Simulation summary

Task: estimate the PBEsol on rescaled r2SCAN geometries result for an unsupported 0.77-nm-thick nanosheet with (100) faces, made of Ir [Fm-3m] (4 atomic layers thick, top surface covered by an ordered chlorine overlayer at 6.7 atoms nm⁻², T = 300 K, current ∥ [001]) (remark: not checked against measurements).
Answer: Sharvin conductance per width G_Sh/W at a Fermi-level offset of -0.2 eV 15.7 G₀/nm, Sharvin conductance per width G_Sh/W at a Fermi-level offset of -0.1 eV 15.0 G₀/nm, Sharvin conductance per width G_Sh/W at a Fermi-level offset of +0.1 eV 14.2 G₀/nm and Sharvin conductance per width G_Sh/W at a Fermi-level offset of +0.2 eV 12.6 G₀/nm

Q: What does PBEsol on rescaled r2SCAN geometries give for a free-standing 1.23 nm thick (111) film of CoSi2 [Fm-3m] (12 atomic layers, both faces Si-terminated and cut 0.77 Å above the next Co layer, with 8.2 Cl atoms/nm² adsorbed in an ordered layer on the top face, 300 K, current along [1-21]) (remark: not checked against measurements)?
A: The ballistic conductance normalised to width is 11.0 G₀/nm, the conductance per unit cross-section in the ballistic limit is 0.693 ×10¹⁵ S/m², the ratio of ballistic conductance per cross-sectional area to that of the bulk is 0.846, the σ/σ_bulk (same constant τ) is 0.661 and the ballistic conductance ratio G/G_clean (same crystallographic direction) is 0.811.

Task: estimate the r²SCAN result for an unsupported 0.4-nm-thick nanosheet with (110) faces, made of Rh [Fm-3m] (3 atomic layers thick, [1-10] transport direction, T = 300 K) (remark: not checked against measurements; magnetic here, unlike the bulk, perhaps spuriously; functionals differ widely on its moments).
Answer: Sharvin conductance per width G_Sh/W at a Fermi-level offset of -0.2 eV 9.41 G₀/nm, Sharvin conductance per width G_Sh/W at a Fermi-level offset of -0.1 eV 10.0 G₀/nm, Sharvin conductance per width G_Sh/W at a Fermi-level offset of +0.1 eV 9.44 G₀/nm and Sharvin conductance per width G_Sh/W at a Fermi-level offset of +0.2 eV 9.49 G₀/nm